{"formula": "WAl4", "sg": "Cm", "xc": "HSEsol", "formation enthalpy [eV atom⁻¹]": -0.2}
{"formula": "kagome Fe3Sn2", "sg": "R-3m", "xc": "HSE06+D3", "formation enthalpy [eV atom⁻¹]": -0.1}